Simulation summary

A surface Si atom (bonded to 3 Co and 3 Si, and to C of the adsorbate; level with the adsorbate-free surface's top heavy atom) beside reacted CF3 (split into CF2 (on Co and Si) and F (on Si)) on clean CoSi$_{2}$(111) surface with Si–Co–Si trilayer termination (coverage 0.91 per nm²) was studied in r2SCAN+rVV10 (remark: other products may be lower), where its shortest Si–Co bond length equals 2.23 Å, its d$_{max}$(Si–Co) equals 2.36 Å, its smallest bond length d(Si–Si) equals 2.58 Å, its maximum Si–Si bond length equals 2.60 Å and its Si–C bond length to the adsorbate equals 1.93 Å.